First-principles data

| crystal | space group | case | theory | remark | surface energy [J/m^2] |
|---|---|---|---|---|---|
| Cs2Ga6Ge3Te14 | P-3m1 | (10-11) surface | r2SCAN+rVV10 | - | 0.42 |
| (111) Zn3Ni2Ge surface | Fd-3m | nonmagnetic calculation | r²SCAN | - | 1.43 |
| (11-1) ZnAg2Br2Cl2 surface | C2 | - | r2SCAN+rVV10 | perhaps lowered by a distortion | 0.31 |
| BiO2 (dibismuth tetroxide) | C2/c | (20-1) surface plane | r2SCAN+rVV10 | - | 1.12 |
| stannite Cu2HgSiTe4 | I-42m | (102) surface | r2SCAN+rVV10 | - | 0.48 |
| (101) chalcopyrite InAuS2 surface | - | - | r²SCAN | - | 0.13 |
| (110) AlLa5Si2O13 surface | Pm | - | r²SCAN | - | 1.15 |
| ZrVO4 | P2/c | (11-1) surface | r²SCAN | - | 1.00 |